{"formula": "gas-phase Si2H3 fragmentation yielding SiH2 and SiH", "case": "parent molecule: disilenyl radical", "xc": "CCSD(T)//ωB97X-D3(BJ)", "remark": "not checked against measurements", "bond dissociation energy at 0 K [eV]": 2.37}
{"formula": "gas-phase reaction Mo(CH2CHCH2)4 → Mo(CH2CHCH2)2 + CH2CHCH2CH2CHCH2", "xc": "transition-state theory on CCSD(T)//PBE0-D3(BJ) with Lindemann falloff", "remark": "the same calculation in ωB97M-V missed its lab check on main-group rates; the saddle lies below the separated products; a ground state's spin is unsure; the products need a change of spin", "log10 of the rate coefficient in s⁻¹ at 300 °C with N2 as bath gas at 100 Pa": 0.1}